At the r2SCAN level, a perfect crystal of fcc Cu (loaded normal to the (513) plane at 0 K, laterally constrained and unsheared, in its minimal cell (no slip allowed)) (remark: not checked against measurements) shows an ideal tensile strength (maximum normal stress) of 22.4 GPa.
According to PBEsol, Ru (Fm-3m) (in tension along [210], other stresses relaxed) (remark: the same calculation in r2SCAN missed its lab check; in r2SCAN an instability sets in before the peak) has an ideal tensile strength (ITS, first local maximum in true stress) of 42.6 GPa.
According to RPBE, titanium disilicide (P6222, #180) (C40 phase, under uniaxial tensile stress along [10-10]) (remark: the same calculation in r2SCAN missed its lab check) has an ideal tensile strength (ITS, first local maximum in true stress) of 21.0 GPa.
At the PBEsol level, an ordered alloy with Sb on 1 of 8 As sites in GaAs (F-43m) (neutral Ga8As7Sb cell of symmetry F-43m, in tension along [111], other stresses relaxed) (remark: not checked against measurements; earlier instabilities weren't tested) shows an ideal tensile strength (ITS, first local maximum in true stress) of 11.9 GPa, a critical engineering strain εc at peak tensile stress of 15 % and a Δσ_ideal/σ_ideal(pure host) of -7.1 %.
According to PBEsol, ruthenium monoaluminide (Pm-3m, #221) (tensile loading in the [210] direction, uniaxial stress state) (remark: the same calculation in r2SCAN missed its lab check; in r2SCAN an instability sets in before the peak) has an ideal tensile strength (ITS, first local maximum in true stress) of 28.4 GPa.
According to r2SCAN, aluminium arsenide (F-43m, #216) (tensile loading in the [211] direction, uniaxial stress state) (remark: this method missed its lab check) has an ideal tensile strength (ITS, first local maximum in true stress) of 15.7 GPa and a theoretical strength as a fraction of the modulus of elasticity E of 0.133.
According to PBEsol, an ordered alloy with Mn on 1 of 8 In sites in indium monophosphide (F-43m, #216) (neutral In7MnP8 supercell, space group F-43m, uniaxial tension along [111], all other stress components relaxed) (remark: not checked against measurements; earlier instabilities weren't tested) has an ideal tensile strength (ITS, first local maximum in true stress) of 13.2 GPa, a critical engineering strain εc at peak tensile stress of 19.1 % and a Δσ_ideal/σ_ideal(pure host) of 5.4 %.
At the PBEsol level, copper dialuminide (I4/mcm, #140) (C16 phase, under uniaxial tensile stress along [110]) (remark: the same calculation in r2SCAN missed its lab check; the functionals may not fail in the same way; in r2SCAN an instability sets in before the peak) shows an ideal tensile strength (ITS, first local maximum in true stress) of 13.5 GPa.
According to r2SCAN, vanadium trialuminide (I4/mmm, #139) (D0₂₂-type, tensile strain along [100] with all other stress components relaxed) (remark: this method missed its lab check; run without spin, though a magnetic state lies lower at the highest stress; in r2SCAN an instability sets in before the peak) has an ideal tensile strength (ITS, first local maximum in true stress) of 22.0 GPa and a theoretical strength as a fraction of the modulus of elasticity E of 0.108.
According to r2SCAN, an ordered alloy with V on 1 of 8 Ti sites in TiN (Fm-3m) (neutral Ti7VN8 cell of symmetry Fm-3m, in tension along [100], other stresses relaxed) (remark: not checked against measurements; earlier instabilities weren't tested; the pure host has one before its peak) has an ideal tensile strength (ITS, first local maximum in true stress) of 34.0 GPa and a critical engineering strain εc at peak tensile stress of 15 %.
According to r2SCAN, tantalum trialuminide (I4/mmm, #139) (D022 lattice held at a constant hydrostatic tension of 2 GPa and strained in tension along [001], other stresses relaxed, stress and strain counted from the hydrostatically loaded state) (remark: not checked against measurements; in r2SCAN an instability sets in before the peak) has an ideal tensile strength (ITS, first local maximum in true stress) of 31.0 GPa and a critical engineering strain εc at peak tensile stress of 25 %.
At the r2SCAN level, MoSi2 (P6222) (C40 structure, in tension along [0001], other stresses relaxed) (remark: this method missed its lab check; treated as a metal, though r2SCAN gives it a small gap; in r2SCAN an instability sets in before the peak) shows an ideal tensile strength (ITS, first local maximum in true stress) of 36.5 GPa and a theoretical strength as a fraction of the modulus of elasticity E of 0.095.
According to PBEsol, disilicon dinitride oxide (Cmc21, #36) (sinoite-type structure with c < b < a, uniaxial tensile loading along [010], all other stress components relaxed to zero) (remark: the same calculation in r2SCAN missed its lab check) has an ideal tensile strength (ITS, first local maximum in true stress) of 49.5 GPa.